{"formula": "Cu2InAlO4", "sg": "P-3m1", "case": "(0001) biaxial strain, ε = -1.6%", "xc": "PBE", "electron band mass [m_e]": 0.53}
{"formula": "Hf2Zr3O10", "sg": "R-3m", "case": "external pressure of 2 GPa", "xc": "PBEsol", "electron band mass [m_e]": 0.84}
{"formula": "ScTaO4", "sg": "P-4m2", "xc": "r2SCAN", "remark": "doubtful", "electron band mass [m_e]": 0.70}
{"formula": "corundum-type In2O3", "sg": "R-3c", "case": "+3% shear, axes [1-100] and [0001]", "experimental value": "unstrained In2O3 (Ia-3): electron mass = 0.3 m_e (crystalline)", "xc": "r2SCAN+D3(BJ)", "electron band mass [m_e]": 0.19}
{"formula": "Ca2Bi2Se5", "sg": "P-3m1", "case": "with the lattice vectors of Pb2Bi2Se5", "xc": "LDA", "electron band mass [m_e]": 0.19}
{"formula": "GaAl2As3", "sg": "Imm2", "case": "ε_[100] = -3.6%, uniaxial", "xc": "optB88-vdW", "remark": "doubtful", "electron band mass [m_e]": 0.09}
{"formula": "Ga4TeSeS2", "sg": "P3m1", "xc": "r2SCAN+D3(BJ)+SOC", "electron band mass [m_e]": 0.19}
{"formula": "Na3V6N11", "sg": "P4bm", "case": "(100) biaxial strain, ε = +3.6%", "xc": "r2SCAN", "electron band mass [m_e]": 1.85}
{"formula": "KPb2PCl2", "sg": "P-6m2", "xc": "r2SCAN", "electron band mass [m_e]": 0.57}
{"formula": "PbAl2S4", "sg": "Cccm", "case": "(001) biaxial strain, ε = -1%", "xc": "PBEsol", "electron band mass [m_e]": 0.49}
{"formula": "WMoSe4", "sg": "P-6m2", "case": "+2% biaxial strain in the (0001) plane, other dimensions held", "xc": "GLLB-SC", "electron band mass [m_e]": 0.65}
{"formula": "CsNaCl2", "sg": "Cmcm", "xc": "PBEsol", "electron band mass [m_e]": 0.40}
{"formula": "Ga5AlN6", "sg": "P3m1", "case": "(0001) biaxial strain, ε = -0.5%", "xc": "PBEsol", "electron band mass [m_e]": 0.20}
{"formula": "GeSiO4", "sg": "P63", "case": "at 9 GPa", "xc": "WC", "electron band mass [m_e]": 0.53}
{"formula": "Ba2ScNbO6", "sg": "P4/mmm", "xc": "r2SCAN", "remark": "doubtful", "electron band mass [m_e]": 0.47}
{"formula": "AlGaO3", "sg": "R3c", "xc": "LDA", "electron band mass [m_e]": 0.35}